First-principles data

perovskite SrTiO₃:Zr (4 Zr_Ti per 8 f.u.), one quasi-random cell, stress-free, space group Cc, pseudocubic axes a ≤ b ≤ c, single domain at 0 K and fixed strain by DFT-LDA (remark: the same calculation in r2SCAN+rVV10 missed its lab check; the cell is polar, so this may be a frozen ferroelectric's response; omits the quantum motion that keeps real SrTiO3 non-polar) → static relative permittivity εr (lowest principal value) 45.8, second-largest eigenvalue of the total (electronic + ionic) dielectric tensor 59.8, largest principal zero-frequency dielectric constant 88.7
rutile TiO₂/GeO₂ (001) superlattice, 3 and 3 cation planes in turn, stress-free, space group Amm2, the ideal rutile cell's axes a ≤ b, single domain at 0 K and fixed strain by DFT-LDA (remark: the same calculation in r2SCAN+rVV10 missed its lab check; the cell is polar, so this may be a frozen ferroelectric's response; undoped rutile TiO2 comes out much too soft) → static relative permittivity εr (lowest principal value) 25.4, second-largest eigenvalue of the total (electronic + ionic) dielectric tensor 38.1, largest principal zero-frequency dielectric constant 48.5
(Al, Ta) co-doped rutile TiO₂ with 1 Al and 1 Ta on Ti sites in 16 formula units, lowest arrangement found, stress-free, space group Fmmm, the ideal rutile cell's axes a ≤ b, single domain at 0 K and fixed strain by DFT-LDA (remark: the same calculation in r2SCAN+rVV10 missed its lab check; functionals disagree over twofold along one direction; undoped rutile TiO2 comes out much too soft) → static relative permittivity εr (lowest principal value) 145, second-largest eigenvalue of the total (electronic + ionic) dielectric tensor 166, largest principal zero-frequency dielectric constant 221
(Al, Sb) co-doped rutile TiO₂ with 2 Al and 2 Sb on Ti sites in 8 formula units, lowest arrangement found, stress-free, space group Cmmm, the ideal rutile cell's axes a ≤ b, single domain at 0 K and fixed strain by DFT (PBEsol) (remark: the same calculation in r2SCAN+rVV10 missed its lab check; undoped rutile TiO2 comes out much too soft) → static relative permittivity εr (lowest principal value) 19.5, second-largest eigenvalue of the total (electronic + ionic) dielectric tensor 30.1, largest principal zero-frequency dielectric constant 94.7
rutile TiO2 with 4 Al for Ti and 2 O vacancies in 12 formula units, lowest arrangement found, stress-free, space group Pmma, the ideal rutile cell's axes a ≤ b, single domain at 0 K and fixed strain by r2SCAN+rVV10 with PBEsol's Born charges and ε∞ (remark: this method missed its lab check; undoped rutile TiO2 comes out much too soft) → static relative permittivity εr (lowest principal value) 17.5, second-largest eigenvalue of the total (electronic + ionic) dielectric tensor 23.5, largest principal zero-frequency dielectric constant 41.0
anatase cell of 8 TiO₂ units in which yttrium replaces 2 of the titanium atoms and chlorine replaces 2 of the oxygen atoms, lowest arrangement found, stress-free, space group P-1, the ideal anatase cell's axes a ≤ b, single domain at 0 K and fixed strain by DFT-LDA (remark: the same calculation in r2SCAN+rVV10 missed its lab check; functionals give different forms of the anatase cell) → static relative permittivity εr (lowest principal value) 15.2, second-largest eigenvalue of the total (electronic + ionic) dielectric tensor 27.5, largest principal zero-frequency dielectric constant 44.9
anatase TiO2 with 2 Gd for Ti and 1 O vacancy in 12 formula units, lowest arrangement found, stress-free, space group P1, the ideal anatase cell's axes a ≤ b, single domain at 0 K and fixed strain by r2SCAN+rVV10 with PBEsol's Born charges and ε∞ (remark: this method missed its lab check; the anatase cell is partly reconstructed) → static relative permittivity εr (lowest principal value) 24.5, second-largest eigenvalue of the total (electronic + ionic) dielectric tensor 26.9, largest principal zero-frequency dielectric constant 37.1
TiO₂ in the rutile structure with Al on 2 of the Ti sites and 1 O site left vacant in 16 formula units, lowest arrangement found, (001) film at +1% biaxial strain, space group Fmm2, the ideal rutile cell's axes a ≤ b, single domain at 0 K and fixed strain by DFT-LDA (remark: the same calculation in r2SCAN+rVV10 missed its lab check; the rutile cell can't hold a distortion that may lower it; a very soft mode makes the permittivity uncertain normal to the film; functionals disagree over twofold along one direction; functionals disagree on whether it's polar; the cell is polar, so this may be a frozen ferroelectric's response; undoped rutile TiO2 comes out much too soft) → static relative permittivity εr (lowest principal value) 66.3, second-largest eigenvalue of the total (electronic + ionic) dielectric tensor 163, largest principal zero-frequency dielectric constant 1260
TiO₂ in the anatase structure with 1 Ti vacancy accompanying 2 Ti-site W per 8 formula units, lowest arrangement found, stress-free, space group P2, the ideal anatase cell's axes a ≤ b, single domain at 0 K and fixed strain by DFT (PBEsol) (remark: the same calculation in r2SCAN+rVV10 missed its lab check; the cell is polar, so this may be a frozen ferroelectric's response) → static relative permittivity εr (lowest principal value) 17.9, second-largest eigenvalue of the total (electronic + ionic) dielectric tensor 44.9, largest principal zero-frequency dielectric constant 66.2
perovskite SrTiO₃ with 2 Ta substituting for Ti and 1 Sr vacancy per 8 formula units, lowest arrangement found, stress-free, space group P2, pseudocubic axes a ≤ b ≤ c, single domain at 0 K and fixed strain by DFT (PBEsol) (remark: the same calculation in r2SCAN+rVV10 missed its lab check; a very soft mode makes the permittivity uncertain along one axis; the cell is polar, so this may be a frozen ferroelectric's response; omits the quantum motion that keeps real SrTiO3 non-polar) → static relative permittivity εr (lowest principal value) 59.5, second-largest eigenvalue of the total (electronic + ionic) dielectric tensor 309, largest principal zero-frequency dielectric constant 415
rutile TiO₂ codoped with 1 Al_Ti and 1 F_O per 8 f.u., lowest arrangement found, (110) film clamped to the lattice of RuO2, space group Cm, the ideal rutile cell's axes a ≤ b, single domain at 0 K and fixed strain by DFT-LDA (remark: the same calculation in r2SCAN+rVV10 missed its lab check; the cell is polar, so this may be a frozen ferroelectric's response; undoped rutile TiO2 comes out much too soft) → static relative permittivity εr (lowest principal value) 77.8, second-largest eigenvalue of the total (electronic + ionic) dielectric tensor 107, largest principal zero-frequency dielectric constant 195
TiO₂ in the rutile structure with Ca on 1 of the Ti sites and 1 O site left vacant in 16 formula units, lowest arrangement found, stress-free, space group Fmm2, the ideal rutile cell's axes a ≤ b, single domain at 0 K and fixed strain by DFT (PBEsol) (remark: the same calculation in r2SCAN+rVV10 missed its lab check; the rutile cell can't hold a distortion that may lower it; the cell is polar, so this may be a frozen ferroelectric's response; undoped rutile TiO2 comes out much too soft) → static relative permittivity εr (lowest principal value) 28.5, second-largest eigenvalue of the total (electronic + ionic) dielectric tensor 196, largest principal zero-frequency dielectric constant 213
perovskite SrHfO3 with 2 Al for Hf and 1 O vacancy in 8 formula units, lowest arrangement found, stress-free, space group Amm2, pseudocubic axes a ≤ b ≤ c, single domain at 0 K and fixed strain by r2SCAN+rVV10 with PBEsol's Born charges and ε∞ (remark: this method missed its lab check) → static relative permittivity εr (lowest principal value) 20.3, second-largest eigenvalue of the total (electronic + ionic) dielectric tensor 26.6, largest principal zero-frequency dielectric constant 27.6
perovskite BaTiO3, (001) film at -1% biaxial strain, space group Cm, pseudocubic axes a ≤ b, single domain at 0 K and fixed strain by r2SCAN+rVV10 with PBEsol's Born charges and ε∞ (remark: this method missed its lab check; functionals give different space groups; the cell is polar, so this may be a frozen ferroelectric's response) → static relative permittivity εr (lowest principal value) 25.0, second-largest eigenvalue of the total (electronic + ionic) dielectric tensor 90.6, largest principal zero-frequency dielectric constant 134
Ca₂ZrO₄ (Ruddlesden-Popper), (001) film at -2% biaxial strain, space group Pbca, the ideal Ruddlesden-Popper cell's axes a ≤ b, single domain at 0 K and fixed strain by r2SCAN+rVV10 with PBEsol's Born charges and ε∞ (remark: not checked against measurements) → static relative permittivity εr (lowest principal value) 15.9, second-largest eigenvalue of the total (electronic + ionic) dielectric tensor 21.5, largest principal zero-frequency dielectric constant 23.4
Be-doped rock-salt MgO (4 Be replacing Mg in 16 formula units), one quasi-random cell, (111) film at 0% biaxial strain, space group P1, pseudocubic axes a ≤ b ≤ c, single domain at 0 K and fixed strain by DFT-LDA (remark: the same calculation in r2SCAN+rVV10 missed its lab check; for one orientation of the dopants; r2SCAN+rVV10 misses the rise in permittivity seen in real (Be,Mg)O films) → static relative permittivity εr (lowest principal value) 8.73, second-largest eigenvalue of the total (electronic + ionic) dielectric tensor 9.04, largest principal zero-frequency dielectric constant 11.6